{"formula": "N_O defect in amorphous InGaZnO4 with a low mass density of 5.24 g cm⁻³", "case": "first shell of the O site before the defect is introduced: Zn at 2.00 Å, In at 2.04 and 2.05 Å", "xc": "DD-PBE0", "remark": "a learned potential made the glass; not checked against measurements, and a related check on crystals missed; a single hole may be bound too weakly; one site in one model", "transition level below conduction band (+1/0) [eV]": 1.04, "transition level below conduction band (0/-1) [eV]": 1.30, "transition level above valence band (+1/0) [eV]": 2.63, "transition level above valence band (0/-1) [eV]": 2.37}
{"formula": "O-site F in amorphous In-Ga mixed oxide ([In]:[Ga] = 1:2)", "case": "site: O, original first shell: 3 Ga at 1.93/1.95/1.97 Å + 1 In at 2.15 Å", "xc": "DD-PBE0", "remark": "a learned potential made the glass; not checked against measurements; one site in one model; may include the glass's own relaxation; the ion has left its site, so it's more like an interstitial near a neutral vacancy", "transition level below conduction band (+1/-1) [eV]": -0.16}
{"formula": "O-site N in amorphous Ga-Zn mixed oxide ([Ga]:[Zn] = 1:2)", "case": "O site with Ga–O = 1.89 Å and Zn–O = 1.96, 2.01, 2.02 Å before defect formation", "xc": "HISS", "remark": "a learned potential made the glass; not checked against measurements, and a related check on crystals missed; one site in one model", "transition level below conduction band (+1/-1) [eV]": 1.21, "transition level above valence band (+1/-1) [eV]": 2.50}
{"formula": "O-site Cl dopant in amorphous InGaZnO (In/Ga/Zn = 1/3/2)", "case": "on the oxygen site formerly bound to gallium at 1.85 Å, indium at 2.06 and 2.12 Å and zinc at 2.47 Å", "xc": "HSE06", "remark": "a learned potential made the glass; not checked against measurements; one site in one model; includes a lasting rearrangement of the glass", "transition level below conduction band (+1/-1) [eV]": 0.10}
{"formula": "N on O's site in amorphous Ga2O3", "case": "at an O site originally bonded to Ga at 1.83 Å, Ga at 1.93 Å, Ga at 1.95 Å", "xc": "DD-PBE0", "remark": "a learned potential made the glass; not checked against measurements, and a related check on crystals missed; a single hole may be bound too weakly; one site in one model", "transition level below conduction band (+1/0) [eV]": 1.99, "transition level below conduction band (0/-1) [eV]": 2.35, "transition level above valence band (+1/0) [eV]": 2.97, "transition level above valence band (0/-1) [eV]": 2.61}
{"formula": "O-site Cl dopant in amorphous InGaZnO (In/Ga/Zn = 10/1/1)", "case": "first shell of the O site before the defect is introduced: Ga at 1.84 Å, In at 2.04 and 2.14 Å", "xc": "r2SCAN", "remark": "a learned potential made the glass; not checked against measurements; one site in one model; the ion has left its site, so it's more like an interstitial near a neutral vacancy; includes a lasting rearrangement of the glass; in a larger cell the conduction band may take its electrons", "transition level below conduction band (+1/-1) [eV]": -0.73}
{"formula": "interstitial O2 in amorphous InGaZnO_x (In:Ga:Zn = 4:1:1)", "case": "at the edge of a void, where it stays an S = 1 O2 molecule at net charge 0, neither O attached to a metal atom", "xc": "HSE06", "remark": "a learned potential made the glass; not checked against measurements, and a related check on crystals missed; one site in one model", "transition level below conduction band (0/-2) [eV]": 0.77, "transition level below conduction band (0/-1) [eV]": 0.75, "transition level below conduction band (-1/-2) [eV]": 0.78}
{"formula": "interstitial oxygen in amorphous indium zinc oxide (In:Zn = 1:1)", "case": "local structure when q = 0: peroxide unit, O–Zn/O–In = 1.96/2.13 Å for one O and 1.92/2.35 Å for the other", "xc": "HSE06", "remark": "a learned potential made the glass; not checked against measurements, and a related check on crystals missed; the RPA puts such levels lower in energy; one site in one model", "transition level below conduction band (0/-2) [eV]": 0.70}
{"formula": "interstitial oxygen in amorphous gallium zinc oxide (Ga:Zn = 1:1)", "case": "at a site where it rests at charge 0 as a peroxide ion, with O bonded to Zn at 2.02 Å, Ga at 2.04 Å, Zn at 2.25 Å, and O bonded to Zn at 1.99 Å, Zn at 2.02 Å", "xc": "HSE06 (relaxed in HSE06)", "remark": "a learned potential made the glass; not checked against measurements, and a related check on crystals missed; the RPA puts such levels lower in energy; one site in one model", "transition level below conduction band (0/-2) [eV]": 1.48}
{"formula": "interstitial oxygen in amorphous indium zinc oxide (In:Zn = 2:1)", "case": "at a site where it rests at charge 0 as a peroxide ion, with O bonded to In at 2.21 Å, In at 2.27 Å, In at 2.27 Å, and O bonded to In at 2.09 Å, In at 2.36 Å, In at 2.64 Å", "xc": "HSE06 (relaxed in HSE06)", "remark": "a learned potential made the glass; not checked against measurements, and a related check on crystals missed; the RPA puts such levels lower in energy; one site in one model", "transition level below conduction band (0/-2) [eV]": 0.78}
{"formula": "N on O's site in amorphous In-Ga-Zn oxide (In:Ga:Zn = 5:1:6)", "case": "at an O site originally bonded to Zn at 1.94 Å, Zn at 1.97 Å, Zn at 2.03 Å, In at 2.10 Å", "xc": "r2SCAN", "remark": "a learned potential made the glass; not checked against measurements, and a related check on crystals missed; a single hole may be bound too weakly; one site in one model; in a larger cell the conduction band may take its electrons", "transition level below conduction band (0/-1) [eV]": 0.02, "transition level above valence band (0/-1) [eV]": 1.00}
{"formula": "oxygen interstitial defect in amorphous In-Ga-Zn oxide of metal composition In:Ga:Zn = 3:2:1", "case": "local structure when q = 0: peroxide unit, O–Ga/O–In = 1.86/2.18 Å for one O and 2.16/2.17 Å for the other", "xc": "r2SCAN", "remark": "a learned potential made the glass; not checked against measurements, and a related check on crystals missed; the RPA puts such levels lower in energy; one site in one model", "transition level below conduction band (0/-2) [eV]": 0.44}
{"formula": "O-site F dopant in amorphous InGaZnO (In/Ga/Zn = 1/2/1)", "case": "parent site O, CN = 3: Ga (1.85 Å), Zn (1.94 Å), In (2.27 Å)", "xc": "DD-PBE0", "remark": "a learned potential made the glass; not checked against measurements; one site in one model", "transition level below conduction band (+1/-1) [eV]": -0.23}
{"formula": "oxygen vacancy in amorphous indium–gallium oxide (In:Ga atomic ratio 3:1)", "case": "mean across sites", "xc": "HSE06 (relaxed in HSE06)", "remark": "a learned potential made the glass; not checked against measurements; the RPA puts such levels lower in energy; leaves out sites that trap nothing, so probably too deep for the whole film; some of its traps are shallow in r2SCAN, and may ionise in a larger cell", "transition level below conduction band (+2/0) [eV]": -0.38, "transition level below conduction band (+2/0, after any downhill hop at each charge) [eV]": -0.60, "transition level below conduction band (+2/0, with both charges kept at one site) [eV]": -0.17}
{"formula": "F on O's site in amorphous In-Ga-Zn oxide (In:Ga:Zn = 4:2:3)", "case": "at an O site originally bonded to Zn at 1.92 Å, Zn at 1.99 Å, Zn at 2.00 Å, In at 2.17 Å", "xc": "HISS", "remark": "a learned potential made the glass; not checked against measurements; one site in one model; includes a lasting rearrangement of the glass", "transition level below conduction band (+1/-1) [eV]": -0.40}
{"formula": "F on O's site in amorphous In-Ga-Zn oxide (In:Ga:Zn = 5:1:3)", "case": "at an O site originally bonded to Ga at 1.85 Å, Zn at 1.94 Å, Zn at 1.95 Å", "xc": "DD-PBE0", "remark": "a learned potential made the glass; not checked against measurements; one site in one model", "transition level below conduction band (+1/-1) [eV]": -0.29}
{"formula": "oxygen vacancy in amorphous gallium–zinc oxide (Ga:Zn atomic ratio 2:1)", "case": "168-atom supercell, sample 5", "xc": "HISS", "remark": "a learned potential made the glass; not checked against measurements; corrected for the glass's own relaxation", "transition level below conduction band (+2/0, between each charge's most stable site) [eV]": 0.43}
{"formula": "self-trapped holes (a peroxide at charge +2) in amorphous In-Ga-Zn oxide (In:Ga:Zn = 1:1:4)", "case": "mean over sites at the top of the valence band", "xc": "HISS", "remark": "a learned potential made the glass; not checked against measurements, and a related check on crystals missed", "transition level below conduction band (+2/0) [eV]": 2.15, "transition level above valence band (+2/0) [eV]": 1.14}
{"formula": "O-site N in amorphous In-Ga mixed oxide ([In]:[Ga] = 1:1)", "case": "at an O position whose bonds measured 1.88 and 1.93 Å to Ga and 2.17 Å to In before the defect was introduced", "xc": "r2SCAN", "remark": "a learned potential made the glass; not checked against measurements, and a related check on crystals missed; the RPA puts such levels lower in energy; one site in one model", "transition level below conduction band (+1/-1) [eV]": 0.51}
{"formula": "O-site N in amorphous In-Ga mixed oxide ([In]:[Ga] = 2:1)", "case": "at an O position whose bonds measured 1.92 and 1.94 Å to Ga and 2.06 Å to In before the defect was introduced", "xc": "HISS", "remark": "a learned potential made the glass; not checked against measurements, and a related check on crystals missed; one site in one model", "transition level below conduction band (+1/-1) [eV]": 0.46, "transition level above valence band (+1/-1) [eV]": 2.86}
{"formula": "an interstitial O2 molecule in amorphous In-Ga-Zn oxide (In:Ga:Zn = 2:3:1)", "case": "at a site beside a void where it rests at charge 0 as a triplet O2 molecule, with O bonded to In at 2.53 Å, and O bonded to no metal", "xc": "HSE06", "remark": "a learned potential made the glass; not checked against measurements, and a related check on crystals missed; one site in one model", "transition level below conduction band (0/-2) [eV]": 0.79, "transition level below conduction band (0/-1) [eV]": 0.94, "transition level below conduction band (-1/-2) [eV]": 0.63}
{"formula": "O-site N dopant in amorphous InGaZnO (In/Ga/Zn = 3/1/2)", "case": "O site with bonds of 1.88 Å to Ga, 2.01 Å to Zn, and 2.10 and 2.16 Å to In before substitution", "xc": "HSE06", "remark": "a learned potential made the glass; not checked against measurements, and a related check on crystals missed; a single hole may be bound too weakly; one site in one model; may include the glass's own relaxation", "transition level below conduction band (+1/0) [eV]": -0.29, "transition level below conduction band (0/-1) [eV]": 1.11, "transition level above valence band (+1/0) [eV]": 2.45, "transition level above valence band (0/-1) [eV]": 1.05}
{"formula": "interstitial O2 in amorphous InGaZnO_x (In:Ga:Zn = 1:4:1)", "case": "site beside a cavity, triplet O2 when q = 0, metal-bonded through only one O, O–In bond length 2.62 Å", "xc": "HISS", "remark": "a learned potential made the glass; not checked against measurements, and a related check on crystals missed; one site in one model; includes a lasting rearrangement of the glass", "transition level below conduction band (0/-2) [eV]": 1.56, "transition level below conduction band (0/-1) [eV]": 1.93}
{"formula": "interstitial H in amorphous In-Ga-Zn oxide (In:Ga:Zn = 1:3:6)", "case": "154-atom sample no. 4", "xc": "HSE06", "remark": "a learned potential made the glass; not checked against measurements; the RPA puts such levels lower in energy", "transition level below conduction band (+1/-1, between each charge's most stable site, counting only the hydride at -1) [eV]": -0.20, "transition level below conduction band (+1/-1, between each charge's most stable site) [eV]": 0.15}
{"formula": "O-site N dopant in amorphous InGaZnO (In/Ga/Zn = 2/1/2)", "case": "O site, first shell in the undefected cell: 2 Zn at 2.03, 2.08 Å + 2 In at 2.11, 2.25 Å", "xc": "r2SCAN", "remark": "a learned potential made the glass; not checked against measurements, and a related check on crystals missed; a single hole may be bound too weakly; one site in one model; in a larger cell the conduction band may take its electrons", "transition level below conduction band (+1/0) [eV]": 0.50, "transition level above valence band (+1/0) [eV]": 0.76}
{"formula": "interstitial H in amorphous In-Ga-Zn oxide (In:Ga:Zn = 2:1:3)", "case": "162-atom sample no. 1", "xc": "HSE06", "remark": "a learned potential made the glass; not checked against measurements; the RPA puts such levels lower in energy", "transition level below conduction band (+1/-1, between each charge's most stable site, counting only the hydride at -1) [eV]": -1.07, "transition level below conduction band (+1/-1, between each charge's most stable site) [eV]": -0.92}
{"formula": "O-site N dopant in amorphous InGaZnO (In/Ga/Zn = 3/1/1)", "case": "first shell of the O site before the defect is introduced: Zn at 1.92 Å, In at 2.06 and 2.08 Å", "xc": "r2SCAN", "remark": "a learned potential made the glass; not checked against measurements, and a related check on crystals missed; a single hole may be bound too weakly; one site in one model", "transition level below conduction band (+1/0) [eV]": 0.71, "transition level below conduction band (0/-1) [eV]": 0.38, "transition level above valence band (+1/0) [eV]": 0.39, "transition level above valence band (0/-1) [eV]": 0.73}
{"formula": "self-trapped holes (a peroxide at charge +2) in amorphous In-Zn oxide (In:Zn = 1:5)", "case": "on atoms within a few Å of an O site at the top of the valence band, originally bonded to Zn at 1.93 Å, Zn at 1.94 Å, Zn at 1.97 Å, Zn at 2.49 Å", "xc": "HSE06", "remark": "a learned potential made the glass; not checked against measurements, and a related check on crystals missed; a single hole may be bound too weakly; one site in one model", "transition level below conduction band (+2/+1) [eV]": 0.80, "transition level below conduction band (+1/0) [eV]": 1.70, "transition level above valence band (+2/+1) [eV]": 1.18, "transition level above valence band (+1/0) [eV]": 0.29}
{"formula": "F on O's site in amorphous In-Zn oxide (In:Zn = 1:2)", "case": "at an O site originally bonded to Zn at 1.95 Å, In at 2.15 Å, In at 2.23 Å, Zn at 2.46 Å, In at 2.48 Å", "xc": "HSE06", "remark": "a learned potential made the glass; not checked against measurements; one site in one model", "transition level below conduction band (+1/-1) [eV]": -1.45}
{"formula": "two H at a single O vacancy site in amorphous In Ga Zn oxide with In, Ga and Zn in the atomic ratio 1:1:2", "case": "mean across sites", "xc": "r2SCAN", "remark": "a learned potential made the glass; not checked against measurements; the RPA puts such levels lower in energy", "transition level below conduction band (+2/0) [eV]": -0.57, "transition level below conduction band (+2/0, after any downhill hop at each charge) [eV]": -0.49}
{"formula": "F on O's site in amorphous In-Zn oxide (In:Zn = 1:3)", "case": "mean over sites", "xc": "HSE06", "remark": "a learned potential made the glass; not checked against measurements; some sites trap no further electrons; some of its traps are shallow in r2SCAN, and may ionise in a larger cell", "transition level below conduction band (+1/-1) [eV]": -1.20}
{"formula": "Sn_B next to an adsorbed H atom in freestanding single-layer h-BN", "xc": "rev-vdW-DF2", "remark": "the conduction band edge is a weakly bound state; such values missed their lab check", "transition level below conduction band (0/-1) [eV]": 0.32}